Calculated properties

When SrAlSiH (P3m1) is calculated with DFT (r2SCAN), the electronic contribution to the dielectric constant from r2SCAN is 11.29. When NaBiW2O8 (I-4) is calculated with DFT (r2SCAN), the atomic volume is 13.2 A^3/atom. We ran DFT (r2SCAN) on KTl2AlF6 (Fm-3m) and found that its atomic volume is 16.2 A^3/atom. We ran hybrid DFT (HSE06) on RbCrSe (P4/nmm) and found that its calculated band gap E_g is 0.40 eV. We ran DFT (r2SCAN) on NiSnSe (Pca21) and found that its magnetic moment is 0.00 μ_B/atom. We ran DFT (r2SCAN) on NaPd (Pm-3m) and found that its formation energy per atom is 0.06 eV atom⁻¹. When Sc3IF8 (P4/mmm) is calculated with hybrid DFT (HSE06), the calculated direct band gap is 3.44 eV. We ran Boltzmann equation in r²SCAN on Cs2SrBeI6 (Cmc21) (temperature: 300) and found that its average phonon broadening relative to mode frequency at 300 K from the BTE with the r2SCAN functional is 8.9 %.